When ThHf$_2$N$_4$ (Cmcm) is calculated with HSE06, the calculated least direct gap is 0.91 eV and the calculated band gap with spin-orbit coupling is 0.42 eV.